cubic perovskite CsCdF3, biaxial ε∥ = +1%, (111) plane | GGA-PBE (remark: doubtful) | hole mass (harmonic mean over directions): 1.141 m_e
NaI (Pm-3m, No. 221) | r²SCAN | hole mass (harmonic mean over directions): 0.763 m_e
rock salt CsF (Fm-3m, No. 225) | r2SCAN+rVV10 | hole mass (harmonic mean over directions): 1.853 m_e
ScBi2AlO6 (R3, No. 146), (0001)-plane biaxial strain: +3%, cell clamped out of plane | GGA-PBE | hole mass (harmonic mean over directions): 3.538 m_e | energy relative to the unstrained cell: 19.37 meV/atom | mean in-plane stress, positive in tension: 7.693 GPa
ScAlO3 (R3c, No. 161) | WC | hole mass (harmonic mean over directions): 1.085 m_e
PbCdI4 (R-3m, No. 166) | r2SCAN+rVV10 | hole mass (harmonic mean over directions): 1.075 m_e | shear modulus (Hill average): 7.57 GPa | Young's modulus (Hill average): 19.68 GPa | elastic constant C11: 33.22 GPa | elastic constant C12: 14.77 GPa
α-GaAsO4 (P3_121, No. 152), biaxial ε∥ = -3%, (11-20) plane | GGA-PBE (remark: doubtful) | hole mass (harmonic mean over directions): 4.787 m_e
GeSi5N8 (Pm, No. 6), biaxial ε∥ = +1.5%, (001) plane | GGA-PBE | hole mass (harmonic mean over directions): 1.080 m_e | mean in-plane stress, positive in tension: 6.204 GPa
antifluorite Na2O, sheared by +3% between the [001] and [110] axes | GGA-PBEsol (remark: doubtful) | hole mass (harmonic mean over directions): 1.342 m_e
Ba2SrZrTi2O9 (Cmmm, No. 65) | GGA-PBE (remark: doubtful) | hole mass (harmonic mean over directions): 1.256 m_e
WMoTe4 (P-3m1, No. 164), (0001)-plane biaxial strain: +1.6%, cell clamped out of plane | GGA-PBEsol | hole mass (harmonic mean over directions): 1.234 m_e
MgZn5O6 (Cm, No. 8), uniaxially strained by +2.4% along [100], zero transverse strain | GGA-PBE | hole mass (harmonic mean over directions): 0.567 m_e | energy relative to the unstrained cell: 3.101 meV/atom | uniaxial stress, positive in tension: 4.350 GPa
LaScAl2O6 (P-3m1, No. 164) | GGA-PBE | hole mass (harmonic mean over directions): 1.742 m_e | shear modulus (Hill average): 66.98 GPa | Young's modulus (Hill average): 176.9 GPa | elastic constant C11: 214.3 GPa | elastic constant C12: 116.4 GPa
Ba3Ti2SnO9 (Amm2, No. 38) | GGA-PBE (remark: doubtful) | hole mass (harmonic mean over directions): 1.334 m_e
GeSi4C5 (I-4m2, No. 119), biaxial ε∥ = +2.4%, (001) plane | GFN1-xTB (tight binding) (remark: doubtful) | hole mass (harmonic mean over directions): 0.819 m_e
Li2TaNbO6 (R-3, No. 148) | LDA | hole mass (harmonic mean over directions): 1.688 m_e
TaO2F (P42/mmc) | GGA-PBE (remark: doubtful) | hole mass (harmonic mean over directions): 2.165 m_e
zinc blende GaAs | LDA | hole mass (harmonic mean over directions): 0.064 m_e [lab value: hole mass = 0.45 m_e (valence band mass)]
TiSiC2 (P6_3mc, No. 186) | SCAN (remark: doubtful) | hole mass (harmonic mean over directions): 1.538 m_e
SrAs2O6 (P-31m) | r²SCAN (remark: doubtful) | hole mass (harmonic mean over directions): 3.391 m_e
Sc2AlN3 (C2/m, No. 12), ε_[100] = -3%, uniaxial | GGA-PBE | hole mass (harmonic mean over directions): 0.416 m_e
BaSr2Hf3O9 (P4/mmm, No. 123) | r²SCAN (remark: doubtful) | hole mass (harmonic mean over directions): 1.468 m_e
CeOTe (F-43m) | GGA-PBEsol | hole mass (harmonic mean over directions): 1.279 m_e
gamma-Si3N4, P = 16 GPa | revPBE | hole mass (harmonic mean over directions): 0.737 m_e